MACE-MPA-0 (machine-learned potential) predicts that Fe2GaO4 (Imma) (-2.4% biaxial strain in the (001) plane) has a strain energy of 5.672 meV atom⁻¹ and a mean in-plane stress σ∥ (positive = tensile) of -3.486 GPa.
PET-OMat-S (machine-learned potential) predicts that ZnCdTe2 (P3m1) (-2.4% biaxial strain parallel to (0001)) has a strain energy of 9.549 meV atom⁻¹ and a mean in-plane stress σ∥ (positive = tensile) of -1.951 GPa.
SevenNet-0 (machine-learned potential) predicts that CuInF4 (Cmmm) (+3.6% shear strain between [010] and [100]) has a strain energy of 0.128 meV atom⁻¹ and a shear stress τ of 0.153 GPa.
DFT (PBEsol) predicts that Ru5Nb2Ta3 (P4/mmm) (-1% biaxial strain parallel to (110)) (remark: doubtful) has a strain energy of 2.911 meV atom⁻¹.
SevenNet-0 (machine-learned potential) gives MgCaGe (F-43m) (-3% biaxial strain in (111), no Poisson relaxation) a strain energy of 15.36 meV atom⁻¹ and a mean in-plane stress σ∥ (positive = tensile) of -3.401 GPa.
PET-MAD-S 1.6 (machine-learned potential) gives a 2D sheet of WMoTe4 (strained -1.5% along both in-plane axes) a strain energy of 4.764 meV atom⁻¹ and a mean in-plane 2D stress (positive = tensile) of -1.375 N/m.
CHGNet 0.3.0 (machine-learned potential) gives WCu5 (P6322) (+3.6% shear strain between [1-100] and [11-20]) a strain energy of 1.051 meV atom⁻¹ and a shear stress τ of 0.789 GPa.
MACE-MPA-0 (machine-learned potential) gives TiWSi2 (Pmc2_1) (-1% [001] uniaxial strain) (remark: doubtful: it relaxed to a cell whose proportions differ from the given one's by over 8%) a strain energy of 0.544 meV atom⁻¹ and a uniaxial stress (tension positive) of -1.239 GPa.
PET-MAD-S 1.6 (machine-learned potential) gives HfTa2Nb3C6 (Cm) (+3% biaxial strain in the (100) plane) a strain energy of 27.11 meV atom⁻¹ and a mean in-plane stress σ∥ (positive = tensile) of 13.21 GPa.
PET-OMat-S (machine-learned potential) predicts that SnGeSi (Cm) (+0.8% biaxial strain parallel to (100)) has a strain energy of 1.004 meV atom⁻¹ and a mean in-plane stress σ∥ (positive = tensile) of 0.796 GPa.
SevenNet-0 (machine-learned potential) gives a 2D sheet of ReMoS4 (strained +2.4% along both in-plane axes) a strain energy of 13.84 meV atom⁻¹ and a mean in-plane 2D stress (positive = tensile) of 2.971 N/m.
DFT (PBE) gives CuInC2O6 (R-3) (+1.5% biaxial strain in the (0001) plane) a strain energy of 2.262 meV atom⁻¹ and a mean in-plane stress σ∥ (positive = tensile) of 2.484 GPa.
PET-OMat-S (machine-learned potential) predicts that a 2D sheet of GeSe (strained +1.5% along both in-plane axes) (remark: doubtful: it relaxed to a cell whose proportions differ from the given one's by over 8%) has a strain energy of 2.793 meV atom⁻¹ and a mean in-plane 2D stress (positive = tensile) of 0.661 N/m.
PET-OMAD-S+D3(BJ) (machine-learned potential) gives In3NAs2 (Imm2) (+3% biaxial strain in the (001) plane) a strain energy of 9.724 meV atom⁻¹ and a mean in-plane stress σ∥ (positive = tensile) of 2.248 GPa.
MEAM (force field) gives NiCo8Fe2Mn (Cmm2) (-3.6% biaxial strain parallel to (001)) a strain energy of 23.64 meV atom⁻¹ and a mean in-plane stress σ∥ (positive = tensile) of -9.776 GPa.
DFT (PBE) predicts that MgZnO2 (R3m) (+1.6% biaxial strain in the (0001) plane, other dimensions held) has a strain energy of 5.639 meV atom⁻¹ and a mean in-plane stress σ∥ (positive = tensile) of 4.377 GPa.
DFT (PBE) predicts that AlGa3N4 (P-43m) (+1% [111] uniaxial strain) has a strain energy of 1.216 meV atom⁻¹ and a uniaxial stress (tension positive) of 3.515 GPa.
CHGNet 0.3.0 (machine-learned potential) gives ScAl3C3 (P63/mmc) (+0.5% uniaxial strain along [0001]) a strain energy of 0.155 meV atom⁻¹ and a uniaxial stress (tension positive) of 0.784 GPa.
rigid-ion Morse (force field) gives TiSi2O6 (C2) (-1% biaxial strain in the (100) plane) a strain energy of 0.490 meV atom⁻¹ and a mean in-plane stress σ∥ (positive = tensile) of -0.557 GPa.
PW91 predicts that HfZr2TiO8 (C222) (+3.6% biaxial strain in the (001) plane) has a strain energy of 18.81 meV atom⁻¹ and a mean in-plane stress σ∥ (positive = tensile) of 6.079 GPa.
PET-MAD-S 1.6+D3(BJ) (machine-learned potential) gives 21R-SiC (R3m) (+4.5% uniaxial strain along [0001], other dimensions held) a strain energy of 30.98 meV atom⁻¹ and a uniaxial stress (tension positive) of 21.02 GPa.
DFT (PBE) gives a 2D sheet of WS2 (uniaxial strain of +1.5% parallel to the shortest primitive vector) a strain energy of 2.574 meV atom⁻¹ and a uniaxial membrane stress (negative in compression) of 1.936 N/m.
PET-OMat-S (machine-learned potential) gives Cs2InBiBrCl5 (I4mm) (-0.75% uniaxial strain along [001]) a strain energy of 0.162 meV atom⁻¹ and a uniaxial stress (tension positive) of -0.184 GPa.
PET-OMat-S (machine-learned potential) gives In2Ni3Sb2 (C2/m) (+1.5% biaxial strain parallel to (001)) a strain energy of 3.472 meV atom⁻¹ and a mean in-plane stress σ∥ (positive = tensile) of 1.982 GPa.
PBE+D3(BJ) predicts that ZnBeSeTe (Pmm2) (+3.6% biaxial strain parallel to (100)) has a strain energy of 10.94 meV atom⁻¹ and a mean in-plane stress σ∥ (positive = tensile) of 2.069 GPa.
PET-OMAD-S (machine-learned potential) gives PbSiGe2 (P3m1) (-1.6% biaxial strain parallel to (0001)) a strain energy of 4.035 meV atom⁻¹ and a mean in-plane stress σ∥ (positive = tensile) of -1.530 GPa.
DFT (PBEsol) predicts that GaInSc2O6 (R3) (-3.6% biaxial strain in (0001), no Poisson relaxation) (remark: doubtful) has a strain energy of 48.72 meV atom⁻¹.
DFT (PBE) predicts that Zn2InAl3O8 (Cm) (-3% biaxial strain in the (100) plane) has a strain energy of 22.45 meV atom⁻¹ and a mean in-plane stress σ∥ (positive = tensile) of -11.45 GPa.
WC gives Cs2PdI6 (I4/mmm) (-0.5% biaxial strain in the (001) plane) a strain energy of 0.252 meV atom⁻¹ and a mean in-plane stress σ∥ (positive = tensile) of -0.176 GPa.
r2SCAN meta-GGA predicts that InSc2N3 (P4/mmm) (+4.5% [001] uniaxial strain) has a strain energy of 17.19 meV atom⁻¹ and a uniaxial stress (tension positive) of 9.628 GPa.
DFT (PBEsol) gives AlGaMn6 (Cmmm) (+2.4% biaxial strain in (001), no Poisson relaxation) (remark: doubtful) a strain energy of 13.67 meV atom⁻¹.
DFT (PBEsol) predicts that CrFeB8 (P2/m) (-3% uniaxial strain along [100]) has a strain energy of 10.32 meV atom⁻¹ and a uniaxial stress (tension positive) of -15.49 GPa.